Compound, Space group, Case, Theory, Remark, Result
polar orthorhombic (Pca21) HfO2 with Si on 6.25% of the cation sites, -, "(001) film at -2% biaxial strain, one quasi-random Hf30Si2O64 cell, uniform polarization reversal through the tetragonal structure", GGA-PBEsol, the same calculation in r2SCAN+rVV10 missed its lab check; the tetragonal structure is distorted; real films switch at far lower fields, intrinsic coercive field from the path's steepest slope (forward) 16.4 MV/cm; intrinsic coercive field from the path's steepest slope (backward) 14.4 MV/cm
electron-induced heterolytic cleavage SiBr₂I → SiBrI⁺ + Br⁻ in the gas phase, -, -, r2SCAN-D4//ωB97X-D3(BJ), not checked against measurements, thermochemical threshold energy at 0 K 7.91 eV
2H-WSe₂, -, Cd_W, DD-RSH-CAM, a charge may not be stable, transition level above valence band (+1/0) 0.05 eV; transition level below conduction band (+1/0) 1.46 eV
gaseous ReS3, -, name: rhenium trisulfide, ωB97X-D3(BJ), -, Hirshfeld charge on the Re atom 0.35 e; Hirshfeld charge on each S atom -0.12 e; Hirshfeld spin population on the Re atom 1.01; Hirshfeld spin population on each S atom 0.00
Ti₃SiC₂, "P6₃/mmc, No. 194", "vacancy-assisted Ru migration, on the Si sublattice, in a pair with one Si vacancy", RPBE on r2SCAN geometries, not checked against measurements; a lower path may be missing; activation energies built on it missed their lab check, migration barrier (within the (001) plane) 0.74 eV; top of the highest hop in which the guest moves (above the lowest guest-vacancy pair) 0.50 eV
"monoclinic ZrO₂(1̄11), hydroxylated (4.5 bridging OH per nm²)", -, "reaction O-H* + MoO2Cl2 → O-MoO2Cl* + HCl at a full inhibitor layer of acetylacetone (enol) (bound by Hacac + OH* → C5H7O2* + H2O; 3.0 per nm²), less one molecule per cell,, at a gas pressure of 10 Pa, in a 1.33 nm² simulation cell", transition-state theory on optB88-vdW//r2SCAN+rVV10, "not checked against measurements; from a constrained structure, not a true saddle; the reference layer relaxed to a lower form; with estimated vibrations", log10 of the reaction probability per collision (400 °C) 0.0
cubic diamond (C), -, "Hᵢ, total spin moment of 1 μB in the 0 charge state and 0 μB in the -1 charge state", HISS, -, mass-weighted displacement ΔQ between the charge states (0/-1) 0.27 amu^½ Å; largest displacement of an atom between the charge states (0/-1) 0.04 Å
"BMe3 adsorbed on bare NiSi(010), in the setting Pnma, whose b is the shortest axis", -, "coverage 0.89 per nm², intact", r2SCAN+rVV10, "the thin slab distorts; the surface is metastable, as it has a lower form", shortest bond from adsorbate B to surface Ni 2.25 Å; shortest bond from adsorbate C to surface Ni 2.22 Å; shortest bond from adsorbate B to surface Si 2.17 Å; shortest bond from adsorbate C to surface Si 2.16 Å; shortest bond from adsorbate H to surface Ni 1.80 Å; largest change in B-C bond length on adsorption 0.185 Å